Computed values

* 2H-AlN, O-on-N substitution adjacent to a Si-on-Al substitution, Q = -1, S = 1/2, point group ~Cs: r2SCAN on HSE06 geometries net spin on all the Al atoms 0.41 electrons, net spin on all the N atoms 0.31 electrons, net spin on all the O atoms 0.02 electrons, net spin on all the Si atoms 0.26 electrons
* theta-Al$_2$O$_3$, F-on-O substitution adjacent to the H interstitial, charge state +1, total spin 1/2, O site with CN = 3 (avg. O–Al 1.83 Å), point group ≈ C1: DFT-HSE06 (remark: this charge is never the stable one) net spin on all the Al atoms 0.09 electrons, net spin on all the F atoms 0.03 electrons, net spin on all the H atoms 0.51 electrons, net spin on all the O atoms 0.38 electrons